Simulation summary

* S on the W site at the (103)[010] symmetric tilt grain boundary in C11b WSi<sub>2</sub>, solute concentration at the boundary of 1 atom/1.00 nm²: PBEsol (remark: not checked against measurements) solute segregation energy to the energetically preferred site from a substitutional site in bulk WSi<sub>2</sub> (negative if bound) -1.22 eV